Task: estimate the DFT-PBEsol result for a neutral V_Si center (site 2 of 6) in SnSi6C in P3m1 (32-atom cell, μ_i = μ_i(pure element)) (remark: doubtful).
Answer: E_form 2.34 eV

Q: What does MS-B86bl give for BaCu6As2 in P4/mmm?
A: The DOS within ~0.4 eV of E_F is 0.306 states/eV per atom.

Q: What does DFT (LDA) give for 2H-NbS2?
A: The DOS within ~0.4 eV of E_F is 0.699 states/eV per atom.

Q: What does DFT-r2SCAN give for a Ti_Ag center in chalcopyrite AgGaTe2 (sublattice concentration 1/8) (remark: doubtful: the moment doesn't fit the electron count, so bands are partly filled on this k-mesh)?
A: The cell spin magnetic moment is 2.777 μ_B and the highest spin moment of any atom is 1.674 μ_B.

Task: estimate the DFT-HSE06 result for a Zr_Sc center (site 2 of 2) in ScInGaN3 in P3m1 (sublattice concentration 1/6).
Answer: theoretical widest gap in the density of states around E_F 1.607 eV and theoretical E_gap (HOMO-LUMO) 0.000 eV

Q: What does DFT-r2SCAN give for Zr substituting for Ba (next to 4 Al and 8 Ga) in Ba2Ga3Al in Fmmm (1 in 8)?
A: The cell length a is 8.819 angstrom, the unit cell dimension b is 9.826 angstrom, the lattice constant c is 15.26 angstrom, the average distance from the dopant site to its 12 nearest neighbors is 3.347 angstrom and the per-atom volume change ΔV/V_0 is -6.467 %.

Q: What does r²SCAN+rVV10 give for a 2D form of Zr2TiS3Se3?
A: The valence band maximum below the vacuum level is 6.01 eV.

Q: What does SevenNet-l3i5 (machine-learned potential) give for YScPd4Cu2 in Cmmm?
A: The volume per atom is 16.6 Å3/atom.